Calculated properties

* IrCoSi2 in P21: PET-OMat-S (machine-learned potential) VRH shear modulus G 79.63 GPa, Young's modulus E in the Hill approximation 214.5 GPa, Poisson's ratio νH in the Hill approximation 0.347, vL (polycrystal) 5.728 km/s, transverse wave speed cT in a polycrystalline solid 2.773 km/s, Debye temperature from elastic constants 401.7 K